Formula  Symmetry  Case  Functional  Remark  Result
rhombohedral potassium niobium oxide  R3m  substitutional manganese on the niobium site, substituted fraction x = 1/7  HSE06  doubtful: it includes the strain energy of another functional's geometry  energy of substitution 7.9 eV
TiMnIrGe  F-43m  neutral Ir vacancy, 32-atom cell, from the pure elements  HSE06  doubtful: it includes the strain energy of another functional's geometry  defect formation enthalpy ΔHf 2.2 eV